B-niobium pentoxide, Ni-for-Nb substitution (Ni(Nb)) / r2SCAN (remark: this charge state isn't settled) / shortest Ni–O bond length, q = -3 1.95 angstrom / Ni dopant offset from the lattice site at q = -3 0.18 angstrom
cubic SrTiO3 (Pm-3m), Ni on Ti's site / DD-RSH-CAM (remark: this charge state isn't settled) / shortest Ni–O bond length, q = +2 1.89 angstrom / Ni dopant offset from the lattice site at q = +2 0.29 angstrom / shortest Ni–O bond length, q = +1 1.90 angstrom / Ni dopant offset from the lattice site at q = +1 0.25 angstrom